First-principles data

Q: What does HSE06-D3(BJ)//r2SCAN+rVV10 give for the reaction O-H* + SiH2Me2 → O-SiHMe2* + H2 (first ligand exchange) on amorphous SiO2 with 4.1 OH per nm² (1.45 nm² cell) (remark: r2SCAN+rVV10 missed its lab check on barriers; one patch of a glass that a learned potential made)?
A: The activation energy from the adsorbed state is 1.68 eV, the E<sub>TS</sub> relative to the separated reactants is 0.96 eV, the reverse barrier from the adsorbed products is 2.26 eV and the overall ΔE‡ including the desorption step (greatest rise from any state to any that follows it) is 1.68 eV.

Q: What does HSE06 on r2SCAN geometries give for 4H-SiC (P63mc) with a substitutional N concentration of 3.0×10²¹/cm³ (6.25% of Si lattice sites) (dopants: neutral and periodic, site: quasi-cubic, neighbors: 4 C, lattice: undoped r2SCAN, site symmetry: m, SOC: off) (remark: not checked against measurements; another form is close in energy, and other methods may prefer it; the valence band edge is ill-defined)?
A: The computed centre of gravity of the majority-spin impurity band in the band gap above the top of the valence band is 0.71 eV, the computed E<sub>bottom</sub>(in-gap impurity band, majority spin) − E<sub>V</sub> is 0.47 eV, the computed upper edge of the majority-spin impurity band in the gap, measured from the valence band maximum is 1.00 eV, the proportion of majority-spin in-gap impurity band states occupied by electrons is 100 %, the weight of the majority-spin in-gap impurity states on the N site is 28 % and the percentage of the dopant-induced majority-spin band in the gap residing on the atoms next to nitrogen is 38 %.

Q: What does LAK on r2SCAN geometries give for an O atom (bonded to 4 In; 3.43 Å from the defect) at an O vacancy (charge +2; the missing O was bonded to 4 In; nearest metals In at 2.0 Å, In at 2.4 Å, In at 2.5 Å, In at 2.7 Å and In at 3.2 Å) in In<sub>2</sub>O<sub>3</sub> in the amorphous phase (remark: such values missed their lab check; a learned potential made the glass; includes a lasting rearrangement of the glass)?
A: The ¹⁷O NMR quadrupolar coupling parameter C_Q is -2.18 MHz.

Task: estimate the r2SCAN result for S substituting for Al at the coincidence interface of Al3Sc(111) with Si-terminated 3C-SiC(111) (area per solute 1.16 nm², supercell with 4:13 surface cells, rotation angle 13.9°, in-plane strains in SiC of 4.1% and 4.1%) (remark: this method missed its lab check; an idealized interface, with no sites tried inside the SiC; the conductor would break within itself first).
Answer: free-surface minus interface segregation energy per solute atom (Rice-Wang, negative = embrittling), with the solute on the Al<sub>3</sub>Sc fracture surface -0.03 eV and change in work of separation per unit area, solute on the Al<sub>3</sub>Sc fracture surface 0.00 J m⁻²

Task: estimate the LC-ωPBE-D3(BJ)/SMD//B3LYP-D4 result for aqueous-phase rupture of the Si–O linkage by H2O, facilitated by H<sub>3</sub>PO<sub>4</sub>, in tin silicate modeled as the cluster Si(OH)<sub>3</sub>-OSn(OH)<sub>3</sub> (3 additional explicit water molecules, 1 M etchant, associative mechanism) (remark: this method missed its lab check; the change with temperature is unreliable; the metal has fewer neighbors than in many solids, so may react far more easily than its film; the metal may hold too few waters; forms with a further bridge, which can be much lower, were left out).
Answer: log10 k (Eyring, per bond, k in s⁻¹, 80 °C, 1 M etchant) 3.2 and log10 k (Eyring, per bond, k in s⁻¹, 160 °C, 1 M etchant) 4.9

Task: estimate the r2SCAN-D4//PBE0-D3(BJ) result for the gas-phase reaction Si(SH)4 → Si(SH)3 + SH (remark: not checked against measurements).
Answer: BDE at 298 K 344.0 kJ/mol

Q: What does ωB97M-V//ωB97X-D3(BJ) give for the gas-phase ion-pair formation e⁻ + SiI(NMe2) → Si(NMe2)⁺ + I⁻ + e⁻ (remark: not checked against measurements)?
A: The thermochemical threshold at 0 K is 6.32 eV.

Task: estimate the r2SCAN ΔSCF result for a Zn atom (neighbours O at 2.04, 2.08, 2.11 and 2.13 Å; H at 1.67 Å; nearest metal Zn at 2.92 Å; 1.67 Å from the defect) at interstitial H (charge -1; as H on metal; nearest metals Zn at 1.7 Å, In at 1.9 Å, In at 3.0 Å, In at 3.3 Å and Ga at 3.4 Å) in amorphous 3:1:1 indium-gallium-zinc oxide (remark: not checked against measurements; a learned potential made the glass; usually not the lowest form at this charge; without the cell's charged background, about 0.2 eV higher per unit of positive charge).
Answer: ΔBE(Zn 2p) relative to the Zn mean in the defect-free film 0.37 eV

Task: estimate the B2GP-PLYP-D3(BJ)//ωB97X-D3(BJ) result for the electron-induced loss of a singly charged fluorine cation from gas-phase MoH<sub>2</sub>F leaving neutral MoH<sub>2</sub> and 2 free electrons (remark: not checked against measurements).
Answer: thermochemical threshold at 0 K 22.57 eV

Task: estimate the r2SCAN-D4//ωB97X-D3(BJ) result for the gas-phase dissociative ionization e⁻ + Co(CO)(NO)(NCMe) → Co(CO)(NO) + MeCN⁺ + 2 e⁻ (NCMe: acetonitrile) (remark: not checked against measurements).
Answer: thermochemical threshold at 0 K 13.07 eV

Task: estimate the PBEsol result for P migration by the vacancy mechanism in NiSi2 (Fm-3m) (path: the lowest for long-range travel, on Si's site, paired with a vacancy of Si) (remark: not checked against measurements).
Answer: diffusion barrier 1.30 eV, pressure derivative of the migration barrier, dE_m/dP 2.4 Å³, lowest slope of migration energy vs. tensile biaxial strain in the (001) plane among hop orientations -36 meV/%, strain derivative of the migration barrier for biaxial strain in the (001) plane (tensile positive), maximum over orientations 13 meV/%, smallest signed change in migration barrier per unit tensile strain over all orientations, uniaxial stress along [100] -20 meV/% and maximum strain derivative of the migration barrier over orientations, uniaxial stress along [100] (tensile strain positive) 9 meV/%

Task: estimate the HSE06+rVV10 on r2SCAN+rVV10 geometries result for Ti adatom on free-standing O-doped 1H-MoSe<sub>2</sub> monolayer (one upper-face Se replaced by O) (remark: the same calculation in r2SCAN+rVV10 missed its lab check).
Answer: binding energy at the most stable site, relative to the free atom (positive = bound) 3.32 eV, relative energy of the permeation transition state (reference: isolated atom) -1.73 eV, ΔE at the most stable site, relative to an adatom on the defect-free sheet -1.46 eV and energy at the through-sheet saddle point with respect to an adatom on the defect-free sheet 0.13 eV

Q: What does LAK + Landauer transport give for the Σ29 (730)[001] symmetric tilt grain boundary in bcc W (remark: the same calculation in r2SCAN missed its lab check)?
A: The resistance–area product (RA) is 2.07 fΩ m², the average reflection probability R is 61.0 % and the Landauer conductance per unit cross-sectional area is 0.2949 ×10¹⁵ S/m².

Q: What does r2SCAN + T-matrix and Boltzmann transport give for a Zr substitutional on C (ZrC) in 3C-silicon carbide (neutral, Zr relaxed off-center, resembling a vacancy-interstitial pair) (remark: this method missed its lab check; may not be converged in the phonon mesh; rough, as it's largely extrapolated to long waves)?
A: The lattice thermal conductivity κ<sub>L</sub> (300 K, 1e21 defects/cm³) is 46.9 W/mK.

Q: What does r2SCAN+rVV10//rev-vdW-DF2 give for the reaction RuCl2(CO)2* → RuCl2(CO)* + CO* on Ru(0001) precovered with 4.9 I per nm² (1.02 nm² cell) (remark: this method puts whole depositions too far uphill)?
A: The reaction energy at infinite separation of the adsorbed species is -1.27 eV.

Q: What does HSE06 ΔSCF on r2SCAN+rVV10 geometries give for a Hf atom (in C2H6HfN; bonded to N, and to 4 O of the surface) of the adsorbed product of the step O-H* + (O)2Hf(NMe2)2* → (O)3Hf(NMe2)* + HNMe2 (earlier: Hf(NMe2)4 binds at O-H and loses NMe2 as HNMe2, then the grafted group loses NMe2 as HNMe2 to another O-H) on hydroxylated monoclinic HfO<sub>2</sub> (-111) facet with 2.3 terminal OH and 2.3 μ-OH groups per nm² (surface coverage 0.76 nm⁻²) (remark: its lab check passed, but had no case like this; its calibration, in a metal, may not carry over; the product may have lower forms; less sure for a transition metal in a compound)?
A: The Hf 4f7/2 core ionization energy (relative to the vacuum level of the surface with no adsorbate, calibrated using one experimental peak) is 20.20 eV.